DFT results

Crystal	Symmetry	Functional	Remark	Structural energy difference relative to the Pnnm form [meV per atom]
PdSe₂ (palladium diselenide)	Fd-3m	r²SCAN-L	doubtful: it includes the strain energy of another functional's geometry	-20.00
CN	P-6m2	LDA	doubtful: it includes the strain energy of another functional's geometry	2797
Co2N	P-31m	MACE-MPA-0 (machine-learned potential)	-	28.25